First-principles data

Calculations on lead fluoride (space group Fm-3m) (biaxial ε∥ = -3%, (111) plane) with PET-OMAD-S (machine-learned potential) yield a strain energy of 8.765 meV/atom and a mean in-plane normal stress in the tension-positive convention of -2.913 GPa.
With EAM (force field), we obtain for Ag4CuAl5 (space group P-6m2) (under uniaxial strain of -0.75% in the [0001] direction) (remark: doubtful: it relaxed to a cell whose proportions differ from the given one's by over 8%) a strain energy of 0.334 meV/atom and an axial stress under uniaxial loading (tensile positive) of -0.885 GPa.
Calculations on LiInW2O8 (space group C2/c) (+4.5% shear strain between [100] and [010]) with PET-OMat-S (machine-learned potential) yield a strain energy of 3.043 meV/atom and a shear stress component of 1.796 GPa.
With rev-vdW-DF2, we obtain for SnGe3Se4 (space group Pm) (under uniaxial strain of -2% in the [100] direction) a strain energy of 0.821 meV/atom and an axial stress under uniaxial loading (tensile positive) of -0.484 GPa.
With PBE, we obtain for CuPt-ordered GaAlAs2 (space group R3m) (-1.5% uniaxial strain along [0001]) a strain energy of 2.335 meV/atom and an axial stress under uniaxial loading (tensile positive) of -1.831 GPa.
With PET-OMAD-S (machine-learned potential), we obtain for beta-quartz silica (biaxially strained by +3% in the (11-20) plane, cell otherwise fixed) a strain energy of 22.82 meV/atom and a mean in-plane normal stress in the tension-positive convention of 8.414 GPa.
Calculations on In4Te2SeS (space group P3m1) (biaxially strained by -3% in the (0001) plane, cell otherwise fixed) with PBE+D3(BJ) yield a strain energy of 14.36 meV/atom and a mean in-plane normal stress in the tension-positive convention of -2.587 GPa.
With LDA, we obtain for PbGe2Se3 (space group P-3m1) (-0.8% biaxial strain in the (0001) plane) a strain energy of 1.000 meV/atom and a mean in-plane normal stress in the tension-positive convention of -0.878 GPa.